Computed values

According to r2SCAN meta-GGA, the (10-11) hexagonal divanadium nitride surface has a surface formation energy of 2.95 J m⁻². At the r2SCAN meta-GGA level, NiHf6N4 (space group Cmcm) shows a shear modulus G of 140 GPa and a modulus of elasticity in tension of 348 GPa. At the r2SCAN meta-GGA level, tetragonal WSi2 (space group I4/mmm) shows a 633 nm reflectivity contrast between light polarizations of 9 points. At the r2SCAN meta-GGA level, InHf₆N₄ (space group R-3m) shows an electrical resistivity at 300 K of 43.4 μΩ cm.